Simulation summary

At the HSE06+SOC level, the junction between GaP and Al0.375Ga0.625As0.4375P0.5625 grown on GaP(001) shows an electron barrier from the first layer into the second of -0.222 eV, a hole barrier from the first layer into the second of -0.136 eV, a calculated first layer's gap of 2.22 eV and a calculated second layer's gap of 1.86 eV.
At the r2SCAN+rVV10 level, Fm-3m CoSi2(111) on Fm-3m BaO(100) shows a shortest distance across of 1.64 Å and an interface dipole of 2.76 eV.
At the HSE06+SOC level, In0.75Ga0.25As/In0.75Al0.0625Ga0.1875As on In0.75Al0.25As(001) shows an electron barrier from the first layer into the second of 0.0838 eV, a hole barrier from the first layer into the second of 0.0254 eV, a calculated first layer's gap of 0.415 eV and a calculated second layer's gap of 0.525 eV.
At the r2SCAN+rVV10 level, Pm-3m Pd3Sn(100) on Fd-3m C(100) shows a shortest distance across of 2.03 Å.
At the r2SCAN+rVV10 level, R-3m CuCrO2(1-102) on P42/mnm TiO2(100) shows a work of separation of 1.06 J/m², a shortest distance across of 1.92 Å and an interface dipole of -1.07 eV.
At the r2SCAN+rVV10 with HSE06 band edges level, the ZrMo2 (110)/YNbO4 (010) interface (remark: this method failed a lab check: a barrier's change between two metals on one substrate) shows an electron barrier of 1.02 eV and a hole barrier of 4.16 eV.
At the DFT-r2SCAN level, Ag2SiO3 (space group P212121) shows a net moment of 0.0 μB/atom.
According to r2SCAN+rVV10, Zn (0001) on La2SiO5 (010) (remark: this method failed a lab check: work of separation) has a work of separation of 0.682 J/m².
At the DFT-PBEsol level, Ni1 Si1 Ta1 (space group Pnma) (partner: Ni(001), face: (1 0 0)) shows a work of adhesion to Ni(001) by PBEsol of 5.08 J/m².
According to r2SCAN+rVV10 with HSE06 band edges, R-3m Ba2NF(0001) on P-3m1 Nd2O3(0001) (remark: 4f levels left out) has a valence offset (film less substrate) of 3.05 eV and a conduction offset (film less substrate) of -0.382 eV.
At the r2SCAN+rVV10 with HSE06 band edges level, CaHBr (001)/Bi2Ti4O11 (100) shows a valence offset (film less substrate) of -0.628 eV and a conduction offset (film less substrate) of 0.970 eV.
According to r2SCAN+rVV10, Pm-3m LaPb3(100) on P63/mmc Ti2GaC(0001) has a work of separation of 2.91 J/m², a shortest distance across of 2.76 Å and a contact potential of -0.702 eV.